Simulation summary

compound	space group	case	method	result	lab value
Na2O4S-II	-	-	r²SCAN+rVV10	density 2.79 g/cm³; energy above competing phases -142 meV/atom; cohesive energy 4.40 eV/atom	Na2O4S (Fddd): cohesive energy 2877.2 kJ/mol (298 K); Na2O4S (thenardite, Fddd): density 2.664 g/cm³ (298 K)
Ba3NSn	#14	-	HSE06	energy of formation -0.58 eV per atom	-
SScSe	#2	-	r²SCAN+rVV10	net moment 0.00 μB per atom	-
Cu2SiTe2S	Cmc21	temperature: 300, mass of: S, mass: 79.0	Boltzmann equation in r²SCAN, with S's mass set to 79	share of the lattice thermal conductivity that is tunnelling between modes at 300 K by the Boltzmann equation in r2SCAN, with one element's mass changed 2.11 %; share of the heat-carrying phonons' scattering that is by four-phonon collisions at 300 K by the Boltzmann equation in r2SCAN, with one element's mass changed 11.1 %; free path beyond which half of the heat is carried at 300 K by the Boltzmann equation in r2SCAN, with one element's mass changed 105.8 nm; lattice thermal conductivity along a at 300 K by the Boltzmann equation in r2SCAN, with one element's mass changed 4.23 W/(m K); lattice thermal conductivity along b at 300 K by the Boltzmann equation in r2SCAN, with one element's mass changed 4.39 W/(m K); lattice thermal conductivity along c at 300 K by the Boltzmann equation in r2SCAN, with one element's mass changed 4.59 W/(m K)	-
I6K4Mg	#229	-	r²SCAN+rVV10	energy of formation -1.51 eV per atom	-
Bi4SnTe7	P-3m1	temperature: 600, bands: hse06, doping: 20	Boltzmann transport in two models of scattering (r²SCAN's bands fitted to HSE06's, with spin-orbit coupling)	two-signed Seebeck coefficient at 600 K -37 μV/K	-
N5Th6	#12	-	r²SCAN	density 11.69 g/cm³; energy above competing phases 68 meV/atom; cohesive energy 6.92 eV/atom; states at Fermi level 0.54 per eV per atom	-
B2CaO6Sn	#148	-	HSE06	lattice thermal conductivity in HSE06 at 300 K in the best direction 12.66 W/(m K)	-
As4Ba3Ge2	#14	-	DD-r²SCANH with spin-orbit coupling	excess of the least direct gap over the band gap by DD-r2SCANH 0.11 eV	-
ordered Hg0.5Cd0.5O	#12	-	HSE06 with spin-orbit coupling where it matters, averaged at 300 K, over all directions	mean hole mass in HSE06 1.26 mₑ	-
Sc2MoO6	P321	temperature: 300	HSE06	lattice thermal conductivity in its best direction at 300 K by the Boltzmann equation in HSE06 2.77 W/(m K); mean lattice thermal conductivity with one isotope of each element at 300 K by the Boltzmann equation in HSE06 2.71 W/(m K); share of the heat-carrying phonons' scattering that is by four-phonon collisions at 300 K by the Boltzmann equation in HSE06 9.2 %; free path beyond which half of the heat is carried at 300 K by the Boltzmann equation in HSE06 24.1 nm; lattice thermal conductivity along a at 300 K by the Boltzmann equation in HSE06 2.77 W/(m K); lattice thermal conductivity along b at 300 K by the Boltzmann equation in HSE06 2.77 W/(m K)	-
Na3Co2SbO6	C2/m	-	r²SCAN+U+rVV10	volume 10.9 Å³ per atom	-